DFT results

r2SCAN meta-GGA run on Ti-Ta-Ni compound TiTaNi (Fmmm) finished: states at the Fermi level per eV per atom of its element (Ti 3d) = 1.32, states at the Fermi level per eV per atom of its element (Ta 5d) = 0.91, states at the Fermi level per eV per atom of its element (Ni 3d) = 0.32
r2SCAN with spin–orbit coupling run on CdIn2Cl4 (Pbam) finished: valence spin splitting = 0.00 meV, valence spin splitting coefficient α = 0.00 eV Å, conduction spin splitting = 0.00 meV, conduction spin splitting coefficient α = 0.00 eV Å
r2SCAN meta-GGA run on Mg-Ag-Zn compound Mg6Ag2Zn (Immm) finished: electrons per atom (filled shells, Ag 4d) = 9.9, band centre from the Fermi level (filled shells, Ag 4d) = -5.68 eV, electrons per atom (filled shells, Zn 3d) = 10, band centre from the Fermi level (filled shells, Zn 3d) = -7.55 eV
r2SCAN+rVV10 run on Zn2SnTe4 (zinc tin telluride) (P-42m) finished: mean Bader charge (Zn) = 0.56 e, mean Bader charge (Sn) = 0.80 e, mean Bader charge (Te) = -0.48 e
r2SCAN+rVV10 run on Ba-Sr-Ni compound BaSr3Ni (I4mm) finished: interband ε2 (0.5 eV) = 49, interband ε2 (0.75 eV) = 45, interband ε2 (1 eV) = 30, interband ε2 (1.25 eV) = 21, interband ε2 (1.5 eV) = 16, interband ε2 (2 eV) = 11
r2SCAN meta-GGA run on barium magnesium diphosphate (BaMgP2O7) (P21/c) finished: gap slope with pressure = 75.7 meV/GPa, calculated gap slope with log volume = -4.48 eV, calculated least direct gap slope with log volume = -4.48 eV, hydrostatic bulk modulus = 59.1 GPa
r2SCAN meta-GGA run on CaNi6Sb4 (P-6m2) finished: plasma frequency = 3.69 eV, rms Fermi velocity = 4.36 ×10⁵ m/s, resistivity times mean free path = 16.4 ×10⁻¹⁶ Ω m², lowest plasma frequency = 3.43 eV, highest plasma frequency = 4.15 eV, resistivity times mean free path along best axis = 13.0 ×10⁻¹⁶ Ω m²
r2SCAN meta-GGA run on Sc-Ni-Au compound Sc2Ni2Au (P4/mbm) finished: unscreened plasma energy of free electrons = 4.11 eV, least unscreened plasma energy over polarisations = 4.01 eV, lowest plasmon = 12.26 eV, plasmonic quality −ε1/ε2 at 633 nm = 0.13, sunlight absorbed by an opaque piece = 39 %, daylight through a 10 nm film = 26 %
r2SCAN meta-GGA run on Mg2IrSb (P63/mmc) finished: energy of formation = -0.46 eV per atom
r2SCAN+rVV10 shifted to the HSE06 gap run on FrGdZnS3 (francium gadolinium zinc sulfide) (Cmcm) finished: refractive index at long wavelengths = 2.19, electronic permittivity = 4.79, refractive index at 589 nm = 2.28, birefringence at long wavelengths = 0.095, birefringence at 589 nm = 0.116, Abbe number = 17
r2SCAN meta-GGA run on La5Nb2O12 (lanthanum niobium oxide) (C2/m) finished: elastic constant (C11) = 236 GPa, elastic constant (C12) = 95.6 GPa, elastic constant (C13) = 109 GPa, elastic constant (C22) = 235 GPa, elastic constant (C23) = 91.7 GPa, elastic constant (C33) = 210 GPa
r2SCAN meta-GGA run on Zr-Cu-Zn compound ZrCu5Zn7 (Imm2) finished: elastic constant (C44) = 31.5 GPa, elastic constant (C55) = 42.2 GPa, elastic constant (C66) = 48.3 GPa
r2SCAN meta-GGA run on Ca-Mg-Zn compound Ca6MgZn5 (Cmmm) finished: interband ε2 (0.5 eV) = 48, interband ε2 (0.75 eV) = 15, interband ε2 (1 eV) = 7.8, interband ε2 (1.25 eV) = 4.9, interband ε2 (1.5 eV) = 4.2, interband ε2 (2 eV) = 11
r2SCAN+rVV10 run on CuMnIn2Se4 (copper manganese indium selenide) (I-42m) finished: elastic constant (C11) = 58.7 GPa, elastic constant (C12) = 40.4 GPa, elastic constant (C13) = 45.2 GPa, elastic constant (C33) = 57.3 GPa, elastic constant (C44) = 11.8 GPa, elastic constant (C66) = 4.4 GPa
r2SCAN with spin–orbit coupling run on Na2S2O7 (P-1) finished: valence spin splitting = 0.00 meV, valence spin splitting coefficient α = 0.00 eV Å, conduction spin splitting = 0.00 meV, conduction spin splitting coefficient α = 0.00 eV Å
r2SCAN meta-GGA run on Pd-Ag-Au compound Pd3Ag2Au6 (C2/m) finished: plasma frequency = 5.74 eV, rms Fermi velocity = 9.43 ×10⁵ m/s, resistivity times mean free path = 14.6 ×10⁻¹⁶ Ω m², lowest plasma frequency = 5.04 eV, highest plasma frequency = 6.76 eV, resistivity times mean free path along best axis = 11.0 ×10⁻¹⁶ Ω m²